Formula, Method, Shortest bond from adsorbate C to surface Ir [Å], Longest C-C bond length within the adsorbate [Å], C-H bond length within the adsorbate [Å], C-O bond length within the adsorbate [Å]
CHC(C)O on Ir(211), rev-vdW-DF2, 1.97, 1.50, 1.10, 1.22